the reaction Rh(C2H4)2(Cp)* → Rh(C2H4)(Cp)* + C2H4* on Rh(211) precovered with 1.7 (Cp) per nm², 1.78 nm² cell
functional: r2SCAN+rVV10//rev-vdW-DF2
remark: the same calculation in rev-vdW-DF2 missed its lab check on clean surfaces' barriers; the layer rearranges into a higher form than its reference, and a lower one may exist; the search may have missed a lower arrangement of the layer; the slab's lower magnetic state isn't used
E_a,app (from the gas-phase reactant): -3.27 eV

magnesium oxide, Cr_Mg defect, neutral, 4 unpaired electrons
functional: PBEsol (partly with r2SCAN force constants) + T-matrix and Boltzmann transport
remark: the same calculation in r2SCAN missed its lab check; leaves out scattering by the defect's spin or reorientation; may not be converged in the phonon mesh; sensitive to a small gap between the defect's levels
lattice thermal conductivity κ_L (300 K, 1e17 defects/cm³): 54.2 W/(m·K)
lattice thermal conductivity (LTC) with 1 × 10^18 defects/cm^3 at T = 300 K: 54.1 W/(m·K)
k_L (300 K, defect conc. 1e19 cm⁻³): 52.6 W/(m·K)
κ_L at 300 K with 1 × 10²⁰ defects/cm³: 43.9 W/(m·K)
phononic thermal conductivity at 300 K with 1 × 10²¹ defects per cubic centimetre: 23.9 W/(m·K)

glassy Ga₂O₃, O atom (bonded to 3 Ga at 1.84 to 2.04 Å) (the higher in coupling of 2 such), defect-free, quenched sample 7
functional: r²SCAN
remark: such values missed their lab check; a learned potential made the glass
NQCC C_Q for ¹⁷O: 6.83 MHz
EFG asymmetry parameter η: 0.28

bare Co(0001) surface, surface Co atom (bonded to 9 Co, and to N of the adsorbate; 0.3 Å above the adsorbate-free surface's top heavy atom) beside intact adsorbed NEt3, coverage 1.19 per nm²
functional: r2SCAN+rVV10
shortest Co–Co bond length: 2.49 Å
longest Co–Co bond length: 2.61 Å
surface–adsorbate Co–N bond length: 2.28 Å

tantalum trialuminide (I4/mmm), D022 structure, in biaxial tension in (100), equal strains in the plane, free along its normal
functional: r²SCAN
remark: past the first instability in r2SCAN
relative volume change at 9% biaxial strain: 11.2 %
relative volume change at 10% biaxial strain: 11.9 %
relative volume change at 11% biaxial strain: 12.1 %
relative volume change at 12% biaxial strain: 10.7 %

one Se atom on unsupported pristine monolayer MoS₂ in the 1H phase
functional: RPBE-D3(0) on r2SCAN+rVV10 geometries
remark: r2SCAN+rVV10 missed the one such barrier measured; bonds of the sheet break open; the guest pulls one of the sheet's atoms from its place; the atom probably desorbs more easily than it passes; partly strain, at r2SCAN+rVV10's lattice constant
permeation barrier across the sheet relative to the landing site: 6.68 eV

the reaction Ir(cod)(Cp)* → Ir(cyclo[CCH2CH2CHCHCH2CH2CH])(Cp)* + H* on Ir(211) precovered with 7.7 CO per nm², 1.82 nm² cell, cod: 1,5-cyclooctadiene
functional: r2SCAN+rVV10//rev-vdW-DF2
remark: the same calculation in rev-vdW-DF2 missed its lab check on clean surfaces' barriers
activation barrier relative to the adsorbed reactant: 0.63 eV

interstitial hydrogen in low-density amorphous InGaZnO₄ (4.75 g/cm³), 168-atom sample no. 6
functional: r2SCAN + transition-state theory
remark: a learned potential made the glass; the activation energy is too high, to judge by measurements
log D (base 10, D in cm²/s) for the +1 charge state at 100 °C: -19.5
log D (base 10, D in cm²/s) for the +1 charge state at 200 °C: -15.9
log D (base 10, D in cm²/s) for the +1 charge state at 300 °C: -13.4
log D (base 10, D in cm²/s) for the +1 charge state at 400 °C: -11.7

amorphous GaZnO_x (Ga/Zn = 1/1), O atom (bonded to 3 Ga at 1.86 to 1.89 Å), defect-free, quenched sample 8
functional: r²SCAN
remark: such values missed their lab check; a learned potential made the glass
NQCC C_Q for ¹⁷O: 5.43 MHz
EFG asymmetry parameter η: 0.34

tantalum nitride (P6̄m2), vacancy-mediated bismuth diffusion, on Ta's site, paired with a vacancy of Ta
functional: r²SCAN
remark: a structure wasn't relaxed in its final electronic state
Q_B(Bi, TS) from Bader charge analysis: 0.99 e
transition-state bismuth magnetic moment: 0.01 μ_B
relaxation volume at the saddle point: 7.6 Å^3
minimum Bi-N distance at the transition state: 2.30 Å
minimum Bi-Ta distance at the transition state: 2.82 Å

Ge–Ge bond-breaking reaction of N(CH₃)₄⁺/OH⁻ with Ge(GeH₃)₃-GeH₃, a cluster model for germanium, in water, 3 further explicit waters, etchant at 1 mol/L, its parts already together, direct path with no adduct
functional: PBE0-D3(BJ)/SMD//B3LYP-D4
remark: this method missed its lab check; no saddle was found, so a constrained structure stands in for it
ΔG(TS1) vs. separated reactants (Ge-O forms, Ge-Ge breaks, 25 °C): 102.7 kJ/mol

a-SiBCN (8 at.% H, Si₂₈B₂₄N₅₄C₈H₁₀ supercell), reaction B-N + CH3OH → B-OCH3 + H-N of one molecule with one B-N bond, at one 1.44 Å bond picked as typical, with the attacked B bonded to 2 N and 1 C, and the leaving N to 2 B and 1 Si at angles of 117° and 121° to the bond, before the molecule comes
functional: r2SCAN+rVV10
remark: the glass is a bond-switching model
net atomic charge on the attacked B (Bader): 2.18 e
atoms-in-molecules (AIM) net charge of the leaving nitrogen: -2.28 e

AlN with 4.17% of anion sites occupied by As, in the layered hexagonal form held flat, stress-free, Al48N46As2 cell
functional: GGA-PBEsol
remark: not checked against measurements
energy referenced to the wurtzite polymorph: 251.5 meV per formula unit

rock-salt ZnO co-doped with 4.17 at.% Li and 4.17 at.% Y (cation basis), stress-free, one quasi-random Zn44Li2Y2O48 cell
functional: r²SCAN
remark: the same calculation in r2SCAN+rVV10 missed its lab check
energy referenced to the wurtzite polymorph: 163.3 meV per formula unit

GaAl₇N₈ (Cm), Pb_Al defect, an ordered alloy, on the 2a site with 4 N neighbours at a mean 1.90 Å
functional: r2SCAN with HSE06 band edges
remark: spin-orbit coupling matters here, and is left out; the host's gap may be too narrow; this method missed its lab check
(+1/0) level relative to the valence band maximum: 3.32 eV
(+1/0) level's depth below the conduction band minimum: 1.91 eV
(0/-1) level relative to the valence band maximum: 3.64 eV
(0/-1) level's depth below the conduction band minimum: 1.59 eV

paraguanajuatite (bismuth selenide), Te_Se defect, on the 6c site with 3 Bi neighbours at a mean 2.85 Å, with the pure elements as reservoirs
functional: HSE06
remark: not checked against measurements
midgap formation energy: 0.26 eV
favoured charge state with the Fermi energy at the middle of the band gap: 0.00 e
formation energy at the VBM for charge state 0: 0.26 eV